Simulation summary

compound & case & functional & mean length of the Sc atom's bonds to the host (in an adatom's place) [Å] & mean Sc–host bond distance with Sc in the 2nd atomic layer [Å] & fourth-layer mean Sc–host bond length [Å] & mean distance from scandium in the sixth atomic layer to its bonded host neighbours [Å] \\
\hline
clean AlN(000-1)-(2×2) with Al adatoms & neutral Sc atom on Al's site, 1.00 nm² cell & r²SCAN+rVV10 & 2.04 & 2.12 & 2.05 & 2.05 \\